1. bare Mo(110) versus amorphous Si3N4 with 4.3 NH2 and 4.3 NH per nm², initial uptake of (diisopropylamino)silane after the inhibitor (dimethylamino)trimethylsilane (100 Pa; a layer with a one-molecule gap in each cell wherever it stays), precursor at 10 Pa: transition-state theory on rev-vdW-DF2//r2SCAN+rVV10 (no better than guessing on published processes) (remark: this method missed its lab check on sticking probabilities; first steps on ideal surfaces, not a film's selectivity; one patch of a glass that a learned potential made; the slab has a lower form; this approach missed its lab check on selectivity; uptake on Mo(110) may be too high; uptake on Si3N4 may be too low) log10 of the uptake selectivity for Mo(110) over Si₃N₄ (ratio of rates) at 150 °C 13.3, log10 of the uptake selectivity for Mo(110) over Si₃N₄ (ratio of rates) at 250 °C 12.0, log10 of the uptake selectivity for Mo(110) over Si₃N₄ (ratio of rates) at 350 °C 11.1